DFT results

Compound, Symmetry, Functional, Result
monoclinic CuSeO4, C2/c, r2SCAN+U, Se–O nearest-neighbor distance 1.65 angstrom; Cu–O nearest-neighbor distance 1.94 angstrom
tetragonal Sc3Os2Al, P4/mmm, DFT (r2SCAN), Sc–Os nearest-neighbor distance 2.72 angstrom; Sc–Al nearest-neighbor distance 2.94 angstrom
cubic ScZrNiPt, F-43m, DFT (r2SCAN), Sc–Ni nearest-neighbor distance 2.82 angstrom; Sc–Pt nearest-neighbor distance 2.82 angstrom; Zr–Ni nearest-neighbor distance 2.82 angstrom
orthorhombic Li4Sm3Ge4, Immm, DFT (r2SCAN), minimum Ge–Ge interatomic distance 2.51 angstrom; minimum Li–Li interatomic distance 2.58 angstrom; Li–Ge nearest-neighbor distance 2.61 angstrom; Sm–Ge nearest-neighbor distance 3.05 angstrom; Li–Sm nearest-neighbor distance 3.09 angstrom